formula; space group; theory; remark; mixing enthalpy with respect to P-4m2 Ti2HfIr2CoAl2 and P-4m2 Ti2HfIr2CoGa2 [meV/atom]
Ti2HfIr2CoAlGa; I212121; DFT-LDA; doubtful: it includes the strain energy of another functional's geometry; 3.371